| formula | space group | method | result |
|---|---|---|---|
| Ce$_{2}$FeO$_{4}$ | I4/mmm | PBEsol | ρ$_{calc}$ 7.729 g/cm^3; average distance from each atom to its closest neighbor 2.072 angstrom; a-axis lattice constant 3.740 angstrom; unit-cell edge length c 12.29 angstrom; average Ce-site bond length (9 nearest neighbors) 2.568 angstrom |
| Co$_{4}$NiRu$_{3}$ | Pm | PBEsol | ρ$_{calc}$ 10.79 g/cm^3; average distance from each atom to its closest neighbor 2.456 angstrom; a-axis lattice constant 5.043 angstrom; b-axis length 2.573 angstrom; unit-cell edge length c 7.090 angstrom; conventional-cell β 90.04 degrees |